1. a-Si3N4 with 4.3 NH2/nm² and 4.3 NH/nm², reaction N-H* + MoCp2H2 → N-MoH2(C5H5)* + CpH (MoCp2H2 = bis(cyclopentadienyl)dihydridomolybdenum) at a full inhibitor layer of acetic acid (bound by AcOH + NH2* → C2H3O2* + NH3; 4.3 per nm²), less one molecule per cell,, 1.16 nm² surface unit cell, gas-phase pressure of 10 Pa: transition-state theory on rev-vdW-DF2//r²SCAN+rVV10 (remark: not checked against measurements; its edge-sharing tetrahedra may be unusually reactive; one patch of a glass that a learned potential made; the slab has a lower form; with estimated vibrations) log10 of the net rate per site in s⁻¹ at 150 °C, ignoring competing reactions -33.5, log10 of the net rate per site in s⁻¹ at 250 °C, ignoring competing reactions -27.4, log10 of the net rate per site in s⁻¹ at 350 °C, ignoring competing reactions -23.3
2. amorphous SiO2 with 4.1 OH/nm², reaction O-H* + SiH2I2 → O-SiH2I* + HI at a full inhibitor layer of (dimethylamino)trimethylsilane (bound by SiMe3(NMe2) + H* → SiC3H9* + C2H7N; 2.8 per nm²), less one molecule per cell,, 1.45 nm² surface unit cell, gas-phase pressure of 10 Pa: transition-state theory on HSE06-D3(BJ)//r²SCAN+rVV10 (remark: not checked against measurements; from a constrained structure, not a true saddle; one patch of a glass that a learned potential made; the slab has a lower form; with estimated vibrations) log10 of the net rate per site in s⁻¹ at 250 °C, ignoring competing reactions -4.0, log10 of the net rate per site in s⁻¹ at 400 °C, ignoring competing reactions -3.3, log10 of the net rate per site in s⁻¹ at 550 °C, ignoring competing reactions -2.9
3. wurtzite CoO(0001) with 5.7 bridging OH per nm² (a model of cobalt's native oxide), reaction [C4H9S]* + Ru(tmm)(CO)3 → [C4H9S]Ru(tmm)(CO)2* + CO (Ru(tmm)(CO)3 = tricarbonyl(trimethylenemethane)ruthenium) at a full inhibitor layer of butanethiol (bound by BuSH + OH* → C4H9S* + H2O; 5.7 per nm²), less one molecule per cell,, 1.40 nm² cell, gas at 10 Pa: transition-state theory on rev-vdW-DF2//r²SCAN+rVV10 (remark: not checked against measurements; from a constrained structure, not a true saddle; the final products' energy is unknown; this method nearly closes the oxide's gap; with estimated vibrations) log10 of the net rate per site in s⁻¹ at 150 °C, ignoring competing reactions -49.9, log10 of the net rate per site in s⁻¹ at 250 °C, ignoring competing reactions -40.5, log10 of the net rate per site in s⁻¹ at 350 °C, ignoring competing reactions -34.1
4. a-Al2O3 (7.2 OH/nm²) bearing O-Mo(PhEt)(PhEt·H)* formed by O-H* + Mo(PhEt)2 → O-Mo(PhEt)(PhEt·H)*, reaction Mo(PhEt)(PhEt·H)* + H2 → Mo(PhEt·H)(H2)* + PhEt, 2.22 nm² surface unit cell, gas-phase pressure of 10 Pa: transition-state theory on rev-vdW-DF2//r²SCAN+rVV10 (remark: not checked against measurements; a lower path may exist; one patch of a glass that a learned potential made; the adsorbed product is no minimum; the slab has a lower form; with estimated vibrations) log10 of the net rate per site in s⁻¹ at 150 °C, ignoring competing reactions -16.2, log10 of the net rate per site in s⁻¹ at 250 °C, ignoring competing reactions -11.5, log10 of the net rate per site in s⁻¹ at 350 °C, ignoring competing reactions -8.3, log10 of the net rate per site in s⁻¹ at 450 °C, ignoring competing reactions -6.0
5. bare W(110) slab, reaction MoO2Br2 → MoO2Br* + Br* at a full inhibitor layer of bis(dimethylamino)dimethylsilane (bound by SiMe2(NMe2)2 → SiC4H12N* + C2H6N*; 1.3 per nm²), 1.48 nm² surface unit cell, gas-phase pressure of 10 Pa: transition-state theory on optB88-vdW//r²SCAN+rVV10 (remark: not checked against measurements; a lower path may exist; from a constrained structure, not a true saddle; other bonds change too; the inhibitors move aside, over an unknown barrier; the top may be a constrained point on the way into the layer; with estimated vibrations) log10 of the net rate per site in s⁻¹ at 250 °C, ignoring competing reactions 2.8, log10 of the net rate per site in s⁻¹ at 400 °C, ignoring competing reactions 2.0, log10 of the net rate per site in s⁻¹ at 550 °C, ignoring competing reactions 1.5
6. bare TiN(100), reaction Co(CO)3(NO) → O* + C3CoNO3* at a full inhibitor layer of aniline (bound by aniline → C6H6N* + ½ H2; 4.5 per nm²), 1.78 nm² cell, gas at 10 Pa: transition-state theory on rev-vdW-DF2//r²SCAN+rVV10 (remark: not checked against measurements; with estimated vibrations) log10 of the net rate per site in s⁻¹ at 150 °C, ignoring competing reactions -28.9, log10 of the net rate per site in s⁻¹ at 250 °C, ignoring competing reactions -23.8, log10 of the net rate per site in s⁻¹ at 350 °C, ignoring competing reactions -20.8
7. amorphous Ta2O5 with an OH density of 4.7 nm⁻² and an adsorbed O-Ru(dmpd)* left by O-H* + Ru(dmpd)2 with loss of Hdmpd, reaction Ru(dmpd)* + H2 → RuH(dmpd)* + H* (with that H on an atom that held the fragment), 1.27 nm² surface unit cell, gas-phase pressure of 10 Pa: transition-state theory on rev-vdW-DF2//r²SCAN+rVV10 (remark: not checked against measurements; a lower path may exist; an unconfirmed saddle; one patch of a glass that a learned potential made; the adsorbed and transition states count from slightly different forms of the surface; the precursor's own reaction is doubtful; the product can fall back, so it assumes a further step that takes 1 s; the slab has a lower form; with estimated vibrations) log10 of the net rate per site in s⁻¹ at 150 °C, ignoring competing reactions -20.0, log10 of the net rate per site in s⁻¹ at 250 °C, ignoring competing reactions -18.1, log10 of the net rate per site in s⁻¹ at 350 °C, ignoring competing reactions -16.8, log10 of the net rate per site in s⁻¹ at 450 °C, ignoring competing reactions -15.9
8. bare Cu(111) slab, reaction Ru(tmm)(CO)3 → Ru(tmm)(CO)2* + CO* (Ru(tmm)(CO)3 = tricarbonyl(trimethylenemethane)ruthenium) at a full inhibitor layer of pivalic acid (bound by tBuCOOH → C5H9O2* + ½ H2; 3.4 per nm²), 1.48 nm² surface unit cell, gas-phase pressure of 10 Pa: transition-state theory on rev-vdW-DF2//r²SCAN+rVV10 (remark: not checked against measurements; an unconfirmed saddle; the inhibitors move aside, over an unknown barrier; the product can fall back, so it assumes a further step that takes 1 s; with estimated vibrations) log10 of the net rate per site in s⁻¹ at 150 °C, ignoring competing reactions -29.8
9. amorphous HfO2 with 6.7 OH per nm², reaction acetone → acetone* (bound by its C and its O), 1.19 nm² cell, gas at 10 Pa: transition-state theory on ωB97M-V//r²SCAN+rVV10 (remark: r2SCAN+rVV10 missed its lab check on sticking probabilities; one patch of a glass that a learned potential made; the product can fall back, so it assumes a further step that takes 1 s; with estimated vibrations) log10 of the net rate per site in s⁻¹ at 150 °C, ignoring competing reactions -8.5, log10 of the net rate per site in s⁻¹ at 250 °C, ignoring competing reactions -9.7, log10 of the net rate per site in s⁻¹ at 350 °C, ignoring competing reactions -10.6, log10 of the net rate per site in s⁻¹ at 450 °C, ignoring competing reactions -11.3
10. Si(100)-(2×1), with one OH and one H on each dimer, and every OH on the same side of the row, reaction Si-H* + Hf(NEtMe)4 → Si-Hf(NEtMe)3* + HNEtMe (Hf(NEtMe)4 = tetrakis(ethylmethylamido)hafnium), 1.18 nm² cell, gas at 10 Pa: transition-state theory on rev-vdW-DF2//r²SCAN+rVV10 (remark: this method missed its lab check on sticking probabilities; crowded by its periodic images; with estimated vibrations) log10 of the net rate per site in s⁻¹ at 150 °C, ignoring competing reactions -3.8, log10 of the net rate per site in s⁻¹ at 250 °C, ignoring competing reactions -4.1, log10 of the net rate per site in s⁻¹ at 350 °C, ignoring competing reactions -4.3, log10 of the net rate per site in s⁻¹ at 450 °C, ignoring competing reactions -4.4
11. clean C54-TiSi2(001), reaction C3H9Si* → CH3* + C2H6Si* at a full inhibitor layer of (dimethylamino)trimethylsilane (bound by SiMe3(NMe2) → SiC3H9* + C2H6N*; 1.3 per nm²), surface cell area 1.57 nm²: transition-state theory on optB88-vdW//r²SCAN+rVV10 (remark: r2SCAN+rVV10 missed its lab check on layers' densities and losses; faster ways of decomposing weren't searched; the product can fall back, so it assumes a further step that takes 1 s; the products may lie far above their lowest places; the slab has a lower form; with estimated vibrations) log10 of the net rate per site in s⁻¹ at 150 °C, ignoring competing reactions -5.7, log10 of the net rate per site in s⁻¹ at 250 °C, ignoring competing reactions -4.6, log10 of the net rate per site in s⁻¹ at 350 °C, ignoring competing reactions -3.8, log10 of the net rate per site in s⁻¹ at 450 °C, ignoring competing reactions -3.3
12. bare Rh(111), reaction HfCl4 → HfCl3* + Cl* at a full inhibitor layer of (dimethylamino)trimethylsilane (bound by SiMe3(NMe2) → SiC5H14N* + ½ H2; 2.0 per nm²), 0.99 nm² cell, gas at 10 Pa: transition-state theory on rev-vdW-DF2//r²SCAN+rVV10 (remark: not checked against measurements; from a constrained structure, not a true saddle; its electronic state is in doubt; r2SCAN+rVV10's magnetism here may be an artefact; the inhibitors move aside, over an unknown barrier; the product can fall back, so it assumes a further step that takes 1 s; the rate leaves out the wait in a deeper state, so may be far too fast; the top may be a constrained point on the way into the layer; with estimated vibrations) log10 of the net rate per site in s⁻¹ at 150 °C, ignoring competing reactions -2.2, log10 of the net rate per site in s⁻¹ at 250 °C, ignoring competing reactions -2.4, log10 of the net rate per site in s⁻¹ at 350 °C, ignoring competing reactions -4.0